First-principles data

Q: What does HSE06 hybrid DFT give for Ga₄InSb₅ in Imm2?
A: The calculated Eg (direct) is 0.552 eV and the hole effective mass (harmonic mean over directions) is 0.080 m₀.